O₃* → O₂* + O* on Rh(211) at a MeCp precoverage of 1.7 nm⁻² (A = 1.78 nm²) was studied in r2SCAN+rVV10//rev-vdW-DF2 (remark: not checked against measurements; an adsorbed state may be short-lived; it may split as it lands; the layer rearranges into a lower form than its reference; the layer has a lower arrangement that the search missed; the slab's lower magnetic state isn't used), where its reaction energy with each species adsorbed separately equals -2.91 eV.
The etch step *Ru + *OH + HF(g) → *Ru-F + H2O(g) (HF turning OH into H2O; once the site has reacted with 1 HF) on Ru(0001), with a quarter layer of O in hcp hollows (2×2) (cell area 1.01 nm²) was studied in r2SCAN+rVV10 (remark: not checked against measurements; other bonds change too), where its energy of the separated products relative to the separated reactants, at the most favourable site found equals 0.18 eV.
Within r2SCAN+rVV10//rev-vdW-DF2, the reaction CHCCHCC* → CHCCHC* + C* on Ir(100) (remark: not checked against measurements) is found to have a reaction energy with each species adsorbed separately of -0.66 eV.